compound	space group	theory	electron effective mass [m0]
rhombohedral zinc iron oxide ZnFe2O4	R3m	r²SCAN+U	2.70